| Compound | Space group | Case | Theory | Result | measured |
|---|---|---|---|---|---|
| zinc-blende ZnS | No. 216 | uniaxially strained by +1.5% along [111] | DFT (PBEsol) | B0 77 GPa | unstrained ZnS (β, F-43m): bulk modulus 76.6 GPa |
| AlBAs2 | No. 115 | uniaxially strained by +0.5% along [100] | optB88-vdW | total energy per atom referenced to zero strain 0.226 meV per atom; applied uniaxial stress (σ > 0 for tension) 0.769 GPa | - |